DFT results

| formula | space group | system | functional | remark | result |
|---|---|---|---|---|---|
| As2YB3N6 | P3m1 | - | LDA | - | density of states within about 0.4 eV of the Fermi level 0.241 states/eV per atom |
| Co2Li11 | I-43m | - | PBE | not the ground state | density of states within about 0.4 eV of the Fermi level 0.711 states/eV per atom; spin polarisation near the Fermi level -52.24 %; largest spin moment on one atom 1.221 μB |
| Re2MoO9 | Cmmm | - | MS2 | doubtful | density of states within about 0.4 eV of the Fermi level 0.287 states/eV per atom |
| TaRuN₂ | P6̄, #174 | - | LDA | - | density of states within about 0.4 eV of the Fermi level 0.664 states/eV per atom |
| shandite-type Co₃Sn₂S₂ | - | spin polarisation off | PBE+D2 | - | density of states within about 0.4 eV of the Fermi level 0.580 states/eV per atom |
| SiNb₂N₃ | P3̄m1, #164 | ε_biax = -3.6% in the (0001) plane, all other strains zero | PBEsol | - | density of states within about 0.4 eV of the Fermi level 0.287 states/eV per atom |
| ordered CuZnAs₀.₂₅P₀.₇₅ | P4̄3m, #215 | +3% (001) biaxial strain | PBE | - | density of states within about 0.4 eV of the Fermi level 0.110 states/eV per atom; mean in-plane stress, positive in tension 2.509 GPa |
| ordered WVGe₁.₅Si₂.₅ | Pm, #6 | - | LDA | - | density of states within about 0.4 eV of the Fermi level 0.324 states/eV per atom |
| V₂W₅N₇ | Amm2, #38 | applied [010]–[001] shear of +4.5% | r2SCAN | - | density of states within about 0.4 eV of the Fermi level 0.495 states/eV per atom |
| ordered Sn₀.₂₅Si₀.₂₅Ge₀.₅ | Cm, #8 | Cm-type order, 44% pairs of dissimilar atoms | PBEsol | - | density of states within about 0.4 eV of the Fermi level 0.080 states/eV per atom |
| Fe6Co5Ni | Pmmm | +4.5% shear strain between [010] and [100] | PBEsol | - | density of states within about 0.4 eV of the Fermi level 0.902 states/eV per atom; spin polarisation near the Fermi level -63.29 %; largest spin moment on one atom 2.705 μB; energy relative to the unstrained cell 10.14 meV/atom; shear stress 6.411 GPa |
| Co₁₀B₄CTe | I422, #97 | -3% (001) biaxial strain | PBE | - | density of states within about 0.4 eV of the Fermi level 0.963 states/eV per atom; spin polarisation near the Fermi level -17.93 %; largest spin moment on one atom 0.295 μB; mean in-plane stress, positive in tension -12.17 GPa |
| ordered Ta₀.₂₅Nb₀.₇₅S₂ | P2/m, #10 | -1.5% (001) biaxial strain | GFN1-xTB (tight binding) | doubtful: this method may have relaxed the cell to another structure than the given one | density of states within about 0.4 eV of the Fermi level 1.108 states/eV per atom; energy relative to the unstrained cell 3.658 meV/atom; mean in-plane stress, positive in tension -2.590 GPa |
| ZnMnTe₂ | Pmmm, #47 | - | PBEsol | - | density of states within about 0.4 eV of the Fermi level 0.305 states/eV per atom; largest spin moment on one atom 3.927 μB |
| Ta3NbCo8 | R3m | spins alternating (11-20) planes | PBE | - | density of states within about 0.4 eV of the Fermi level 1.498 states/eV per atom; largest spin moment on one atom 0.001 μB; energy relative to the ferromagnetic start 3.46 meV per Co atom |
| delta-MoN | P63mc | started as P63mc | PBE | - | density of states within about 0.4 eV of the Fermi level 0.400 states/eV per atom |